DFT-r2SCAN gives CaSc2Se4 (I422) an average electron effective mass of 1.03 mₑ.
DFT-HSE06 gives Ag₂HgGeS₂TeSe (P1) an average electron effective mass of 0.10 mₑ.
DFT (LDA) predicts that Rb₂Li₂SnO₄ (C2/m) has an average electron effective mass of 0.37 mₑ.
DFT-r2SCAN gives Sn₃PbCl₈ (Cm) an average electron effective mass of 0.78 mₑ.
DFT-r2SCAN predicts that Ca₂HfS₄ (I4/mmm) (remark: doubtful) has an average electron effective mass of 0.27 mₑ.
DFT-PBEsol gives BeMg₃S₄ (P4̄3m) an average electron effective mass of 0.27 mₑ.
DFT (LDA) predicts that Cd3MoN4 (Pmn21) has an average electron effective mass of 1.20 mₑ.
DFT-PBEsol gives MgHg₂Zn₂Te₅ (I4̄m2) an average electron effective mass of 0.04 mₑ.
DFT-r2SCAN predicts that SrZnGa₂O₅ (C2) has an average electron effective mass of 0.27 mₑ.
DFT-r2SCAN gives Pb₂AlTaO₆ (Fm3̄m) an average electron effective mass of 0.28 mₑ.
DFT-HSE06 predicts that NbPtTl (F4̄3m) has an average electron effective mass of 0.73 mₑ.
vdW-DF3-opt2 predicts that Ca₂SCl₂ (P3̄m1) has an average electron effective mass of 0.66 mₑ.
optB86b-vdW predicts that Zn₆S₂Te₃Se (P1) has an average electron effective mass of 0.11 mₑ.
TM predicts that CaSn₂Te₃ (P3̄m1) has an average electron effective mass of 0.18 mₑ.
r2SCAN+D3(BJ) predicts that KRbPdH2 (Cmcm) has an average electron effective mass of 0.35 mₑ.
DFT-HSE06 predicts that Na₂MgSiTe₄ (I4̄2m) has an average electron effective mass of 0.32 mₑ.
DFT-HSE06 predicts that Rb₄HgP₂ (R3̄m) has an average electron effective mass of 0.29 mₑ.
vdW-DF-C09 predicts that BaMnSO (P2₁/m) has an average electron effective mass of 0.97 mₑ.
DFT-PBEsol gives Pb₄Ta₂O₉ (P6₃/m) (remark: doubtful) an average electron effective mass of 3.82 mₑ.
DFT-r2SCAN gives Rb₂Na₂SeTe (P4mm) an average electron effective mass of 0.26 mₑ.
DFT-r2SCAN predicts that HfGeO₄ (hafnium germanate) (Pmn2₁) has an average electron effective mass of 0.39 mₑ.
DFT-r2SCAN gives CsAlSi (P6₃/mmc) (remark: doubtful: the gap is so narrow that the bands may be inverted) an average electron effective mass of 0.18 mₑ.
DFT-r2SCAN gives BeZnSn₂N₄ (I4̄) an average electron effective mass of 0.13 mₑ.
DFT-r2SCAN gives Tl2NbIO6 (R3m) (remark: doubtful) an average electron effective mass of 2.16 mₑ.